DFT results

compound & symmetry & case & method & remark & result \\
\hline
Cs$_5$AuO$_2$Te & P4/mmm, no. 123 & - & PBEsol & doubtful & electron effective mass 0.56 m_0 \\
Ge$_5$Si$_2$C$_9$ & Pm, no. 6 & V$_{\mathrm{C}}^{0}$ center (site 8 of 9), supercell of 32 atoms & r2SCAN & - & electronic DOS in a window of about ±0.4 eV centered on the Fermi energy 0.181 states/eV per atom \\
Hf4ZrS8Te2 & - & neutral Zr-on-Hf antisite (5-fold site) in a sheet, 30-atom cell & LDA & - & E$_{vac}$ − E$_{VBM}$ 5.36 eV \\
Ti4IrCu & P4/mmm & (110) surface, 8.5 Å film & PBEsol & - & work function Φ 4.14 eV \\